1. gaseous Nb(NtBu)F, name: (tert-butylimido)fluoroniobium: PBE0-D3(BJ)//ωB97X-D3(BJ) (remark: not checked against measurements) vertical ionisation energy (VIE) 7.07 eV, adiabatic ionization potential 6.82 eV, vertical electron affinity 0.85 eV
2. amorphous Al2O3 surface with an OH density of 7.2 nm⁻², MoO2Cl2 adsorbed on a full inhibitor layer of phenol (bound by phenol + OH* → C6H5O* + H2O; 3.6 per nm²), less one molecule per cell,, 1.11 nm² supercell: r2SCAN+rVV10 (remark: not checked against measurements; one patch of a glass that a learned potential made; the slab has a lower form) non-dissociative adsorption energy (negative if bound) -1.07 eV
3. TaH3Cp2 adsorbed on Si-terminated TaSi2(10-12): rev-vdW-DF2 (remark: this method missed its lab check on binding energies) adsorption free energy in the harmonic approximation at 200 °C and 10 Pa -0.01 eV, adsorption free energy in the harmonic approximation at 300 °C and 10 Pa 0.27 eV, adsorption free energy in the harmonic approximation at 400 °C and 10 Pa 0.54 eV
4. Zr5AlPb3 (P63/mcm), geometry optimized at the r²SCAN level: DFT-HSE06 mean Fermi velocity v_F 3.96 ×10⁵ m/s
5. amorphous-phase InGaZnO4, O atom (bonded to 2 In, 1 Ga and 1 Zn; 3.03 Å from the defect) at interstitial H (charge -1; as a hydroxyl; nearest metals Zn at 2.4 Å, Zn at 2.5 Å, Zn at 2.6 Å, In at 2.6 Å and Ga at 2.8 Å): LAK on r2SCAN geometries (remark: such values missed their lab check; a learned potential made the glass; it may ionize in a larger cell; metals trap two of the electrons, and in HSE06 such forms are almost never as stable as charge +1) ¹⁷O quadrupolar coupling constant C_Q 1.69 MHz
6. gaseous SnH2(OMe)2, name: dihydridodimethoxotin: B2GP-PLYP-D3(BJ)//ωB97X-D3(BJ) (remark: not checked against measurements) vertical ionisation energy (VIE) 10.07 eV, adiabatic ionization potential 9.21 eV, adiabatic electron affinity EA_ad 0.33 eV, E(neutral) − E(anion) at the anion's equilibrium geometry 2.06 eV
7. amorphous In-Ga-Zn oxide (In:Ga:Zn = 3:1:2), In atom (with a share of the trapped electrons; neighbours O at 2.15, 2.16, 2.23, 2.27 and 2.30 Å; nearest metal In at 2.96 Å; 4.3 Å from the defect) at interstitial H (charge -1; as a hydroxyl; nearest metals In at 2.7 Å, In at 2.8 Å, In at 2.8 Å, Ga at 2.9 Å and Zn at 3.3 Å): HSE06 on r2SCAN geometries (remark: such values missed their lab check, which had only other elements; a learned potential made the glass; it may ionize in a larger cell; metals trap two of the electrons, and in HSE06 such forms are almost never as stable as charge +1) ¹¹⁵In quadrupole coupling C_Q (eQV_zz/h) 185 MHz, quadrupolar asymmetry parameter η_Q 0.23
8. bare Ru(0001), reaction Hf(MeCp)2Me(OMe) → C14H19HfO* + H* (by C-H scission; Hf(MeCp)2Me(OMe) = methoxo(methyl)bis(methylcyclopentadienyl)hafnium) at a full inhibitor layer of bis(dimethylamino)dimethylsilane (bound by SiMe2(NMe2)2 → SiC6H17N2* + ½ H2; 1.9 per nm²), 1.57 nm² cell: rev-vdW-DF2//r2SCAN+rVV10 (remark: not checked against measurements; the inhibitors move aside, over an unknown barrier) apparent activation energy relative to the separated reactants 1.11 eV, barrier height measured from the adsorbed state 1.81 eV, TS energy on the inhibited surface relative to that on the uninhibited surface, each at its best site 2.84 eV, ΔE_rxn (separated reactants → adsorbed products) 0.44 eV
9. the gas-phase reaction CoCl(CO)4 → CoCl(CO)3 + CO: CCSD(T)//PBE0-D3(BJ) (remark: a ground state's spin is unsure; a large T1 diagnostic) bond dissociation enthalpy at 298 K 53.0 kJ/mol
10. gaseous WHF2, name: difluorohydridotungsten: ωB97M-V without VV10//ωB97X-D3(BJ) (remark: not checked against measurements; a ground state's spin is unsure) mean static electronic polarizability ⟨α⟩ 6.37 Å³
11. wurtzite gallium nitride, Ti at an interstitial site (Ti_i), charge +1, spin 3/2, about C3v symmetry, nucleus: Ga with 4 N at 1.84 to 2.05 Å and 1 Ti at 2.34 Å, 2.34 Å from the atom with the most spin, mean of 3 alike: PBEsol on HSE06 geometries (remark: the ground state is unsure; the isotropic part lacks core polarization) ⁶⁹Ga isotropic hyperfine coupling 83.7 MHz, axial hyperfine coupling constant b of ⁶⁹Ga (with A∥ = a + 2b) 5.87 MHz
12. Zn-W co-doped wurtzite GaN with 12.5% Zn and 4.17% W on the cation sites, unstressed single-domain crystal, disorder represented by a single Ga40Zn6W2N48 quasirandom cell: DFT-HSE06 (remark: the same calculation in r2SCAN+rVV10 missed its lab check) d33 2.8 pm/V, d31 -1.4 pm/V, d15 -2.6 pm/V, piezoelectric strain coefficient d33,f of a laterally clamped film, along c 2.05 pm/V
13. O2 molecule at an interstitial site in amorphous InGaZnO with an In:Ga:Zn ratio of 5:1:6, at a site beside a void where it rests at charge 0 as a triplet O2 molecule, with O bonded to Zn at 2.33 Å, and O bonded to In at 2.56 Å, Fermi level at the conduction band minimum, against O2 gas: HSE06 (relaxed in HSE06) (remark: a learned potential made the glass; not checked against measurements, and a related check on crystals missed; without dispersion; one site in one model; includes a lasting rearrangement of the glass) energy of formation for charge state -1 0.75 eV
14. TiN(111), with a full layer of O in the places of the next N, after adsorbing 9.7 F per nm², 0.93 nm² surface cell: r2SCAN+rVV10 (remark: a rebuilt layer, which a real surface needn't reach) mean Bader charge of lifted surface Ti bonded to 3 F from the added atoms, before modification 2.09 e, mean Bader charge of lifted surface Ti bonded to 3 F from the added atoms, after modification 2.42 e, mean intact Ti–O back-bond length prior to modification for a raised surface Ti atom that binds 3 added F 1.957 Å, average post-modification Ti–O bond distance over the unbroken backbonds of lifted surface Ti coordinated to 3 added F 1.981 Å
15. a-C:H with 36 at.% H (modeled as C96H54), reaction C=C + H2O → C(OH)-CH of one molecule with one C=C bond, at one 1.34 Å bond picked for a low transition state, with the attacked C bonded to 3 C, and the double bond's other C to 1 H and 2 C at angles of 116° and 128° to the bond: r2SCAN+rVV10 (remark: not checked against measurements; the glass is a bond-switching model) insertion energy of the intact molecule from the gas phase to a site beside the bond in the empty glass -0.41 eV
16. amorphous In-Zn oxide (In:Zn = 1:2), Zn atom (bonded to 5 O; to 4 O without the defect; 3.87 Å from the defect) at an O vacancy (charge 0; the missing O was bonded to 1 In and 3 Zn; nearest metals In at 1.9 Å, Zn at 2.0 Å, Zn at 2.5 Å, Zn at 2.6 Å and Zn at 3.3 Å): HSE06 on r2SCAN geometries (remark: such values missed their lab check; a learned potential made the glass; the structure isn't a minimum in HSE06; includes a lasting rearrangement of the glass) electric quadrupole interaction constant C_Q(⁶⁷Zn) 9.7 MHz
17. 3C-SiC (F-43m) with Sn on 6.25% of the C sites (3.0×10²¹ cm⁻³), periodic array of neutral dopants, at the undoped r2SCAN lattice, no spin-orbit coupling: DFT-r2SCAN (remark: not checked against measurements; the doped cell is a semimetal; the valence band edge is ill-defined) calculated mean energy of the lowest impurity band in the gap (above the valence band edge) 0.43 eV, calculated bottom of the lowest impurity band in the gap (above the valence band edge) 0.20 eV, calculated top of the lowest impurity band in the gap (above the valence band edge) 1.04 eV, filling of the lowest impurity band in the gap 100 %, share on Sn of the lowest impurity band in the gap 35 %, share on Sn's neighbors of the lowest impurity band in the gap 22 %
18. gas-phase reaction WH6 → WH5 + H: a collision-limit estimate on r2SCAN-D4//PBE0-D3(BJ) (remark: not checked against measurements) log10 of an upper bound on the high-pressure rate constant in s⁻¹ at 200 °C -12.1, log10 of an upper bound on the high-pressure rate constant in s⁻¹ at 300 °C -6.9, log10 of an upper bound on the high-pressure rate constant in s⁻¹ at 400 °C -3.2
19. amorphous In-Ga-Zn oxide (In:Ga:Zn = 2:1:2), Ga atom (bonded to 4 O; 2.34 Å from the defect) at an O vacancy (charge +2; the missing O was bonded to 2 Ga and 1 Zn; nearest metals Zn at 2.1 Å, Ga at 2.3 Å, Ga at 2.8 Å, Zn at 3.1 Å and In at 3.1 Å): LAK on r2SCAN geometries (remark: such values missed their lab check; a learned potential made the glass) ⁷¹Ga NMR quadrupolar coupling parameter C_Q 20.9 MHz
20. the gas-phase dissociative ionization e⁻ + C2H3F → C2H3 + F⁺ + 2 e⁻, parent molecule: fluoroethylene: ωB97M-V//ωB97X-D3(BJ) minimum energy thermochemically required for the reaction at 0 K 22.79 eV
21. a free-standing (112) film of 4 cation layers cut from anatase (I41/amd) TiO2, bare: r2SCAN on r2SCAN+rVV10 geometries (remark: not checked against measurements; these methods wrongly put other TiO2 phases below rutile) energy relative to bulk rutile (P42/mnm) 402.2 meV per cation, energy of the parent bulk crystal relative to bulk rutile (P42/mnm) -42.5 meV per cation
22. rutile TiO2 codoped with 1 Al_Ti and 1 F_O per 8 f.u., most stable structure found, P1 symmetry, monodomain (110) film epitaxially constrained to MoO2, axes referred to ideal rutile with a ≤ b, evaluated at fixed strain and 0 K: r2SCAN+rVV10 with PBEsol's Born charges and ε∞ (remark: this method missed its lab check; the cell is polar, so this may be a frozen ferroelectric's response; undoped rutile TiO2 comes out much too soft) minimum eigenvalue of the total (electronic + ionic) dielectric tensor 38.7, second-largest principal static dielectric constant 46.8, largest principal static dielectric constant 67.4
23. hexafluorobutadiene adsorbed on bare AlN(10-10), associative (non-dissociative) adsorption at 1.08 nm⁻²: r2SCAN+rVV10 (remark: not checked against measurements; at best metastable, as a reacted form is lower in r2SCAN+rVV10) adsorption energy, negative when adsorption is favourable -3.01 eV
24. β-gallium oxide (C2/m), Fe replacing Ga (Fe_Ga), charge 0, spin 5/2, on the Ga site with 6 O at a mean 2.00 Å, about Cs symmetry, nucleus: O with 3 Ga at 1.86 to 2.07 Å and 1 Fe at 2.05 Å, 2.05 Å from the atom with the most spin: DFT-HSE06 smallest-magnitude principal value of the ¹⁷O hyperfine tensor -6.95 MHz, ¹⁷O A-tensor eigenvalue of intermediate magnitude -7.13 MHz, ¹⁷O A-tensor eigenvalue of largest magnitude -15.8 MHz, core spin-polarisation contribution to A_iso(¹⁷O) 2.28 MHz